First-principles data

[ωB97X-D3(BJ)] ligand redistribution InF₃(g) + SiCl(CH₃)₃(g) → InClF₂(g) + SiF(CH₃)₃(g): internuclear separation of the reacting In–F bond in the first reactant = 1.92 angstrom, Mayer's bond order for the reacting indium-fluorine bond in the first-listed reactant = 0.91, net charge on the In atom in reactant 1 by Hirshfeld partitioning = 0.99 e, r(Si-Cl) for the reacting bond of reactant 2 = 2.08 angstrom, MBO of the reacting Si–Cl bond in reactant 2 = 1.09, Hirshfeld charge at the Si center of the second reactant = 0.39 e